{"formula": "AcCdOSb", "sg": "No. 129", "xc": "DFT (r2SCAN)", "cell volume per atom [Å^3/atom]": 24.6}
{"formula": "Au2Ba8O", "sg": "No. 12", "xc": "r2SCAN+rVV10", "cell volume per atom [Å^3/atom]": 44.4}
{"formula": "MnNb2Pd", "sg": "No. 123", "xc": "DFT (r2SCAN)", "cell volume per atom [Å^3/atom]": 16.1}
{"formula": "τ-boride B6Co21Nb2", "xc": "DFT (r2SCAN)", "cell volume per atom [Å^3/atom]": 9.8}
{"formula": "Cr5NiS8", "sg": "No. 10", "xc": "DFT (r2SCAN)", "cell volume per atom [Å^3/atom]": 16.7}
{"formula": "C22H19CuN3O5S", "sg": "No. 1", "xc": "r2SCAN+rVV10", "cell volume per atom [Å^3/atom]": 9.5}
{"formula": "LaYIn2", "sg": "Fm-3m", "xc": "DFT (r2SCAN)", "cell volume per atom [Å^3/atom]": 28.7}
{"formula": "Ac2AlVO6", "sg": "C2/m", "xc": "r2SCAN+U", "cell volume per atom [Å^3/atom]": 12.1}
{"formula": "Fe2Hf3Zr2", "sg": "No. 12", "xc": "DFT (r2SCAN)", "cell volume per atom [Å^3/atom]": 19.2}
{"formula": "InLa2Y", "sg": "No. 123", "xc": "DFT (r2SCAN)", "cell volume per atom [Å^3/atom]": 31.3}
{"formula": "As2Ba6O", "sg": "No. 14", "xc": "r2SCAN+rVV10", "cell volume per atom [Å^3/atom]": 36.6}
{"formula": "ordered Cs2Ga2.5Al0.5", "sg": "No. 5", "xc": "DFT (r2SCAN)", "cell volume per atom [Å^3/atom]": 48.2}
{"formula": "K3CeDy3Se8", "sg": "R-3m", "xc": "r2SCAN+rVV10", "cell volume per atom [Å^3/atom]": 30.3}
{"formula": "Sb5SiY10", "sg": "No. 26", "xc": "r2SCAN+rVV10", "cell volume per atom [Å^3/atom]": 27.4}
{"formula": "Ag4Ga7Zn", "sg": "No. 164", "xc": "DFT (r2SCAN)", "cell volume per atom [Å^3/atom]": 16.9}
{"formula": "AgBr8Cu2Rb3", "sg": "No. 164", "xc": "r2SCAN+rVV10", "cell volume per atom [Å^3/atom]": 31.5}
{"formula": "Cs2AgAcI6", "sg": "P-3m1", "xc": "r2SCAN+rVV10", "cell volume per atom [Å^3/atom]": 45.3}
{"formula": "F6K4V", "sg": "No. 167", "xc": "r2SCAN+U", "cell volume per atom [Å^3/atom]": 16.7}
{"formula": "AgNi2Te3", "sg": "No. 164", "xc": "DFT (r2SCAN)", "cell volume per atom [Å^3/atom]": 22.1}
{"formula": "AsBaS3", "sg": "No. 33", "xc": "r2SCAN+rVV10", "cell volume per atom [Å^3/atom]": 26.3}
{"formula": "Ta3MoCr8", "sg": "P3m1", "xc": "DFT (r2SCAN)", "cell volume per atom [Å^3/atom]": 13.5}
{"formula": "B6Ni12Sc", "sg": "No. 166", "xc": "DFT (r2SCAN)", "cell volume per atom [Å^3/atom]": 9.7}
{"formula": "As2Ca2Ge", "sg": "No. 36", "xc": "DFT (r2SCAN)", "cell volume per atom [Å^3/atom]": 24.3}
{"formula": "AuIr3Si4Y2", "sg": "No. 115", "xc": "DFT (r2SCAN)", "cell volume per atom [Å^3/atom]": 17.0}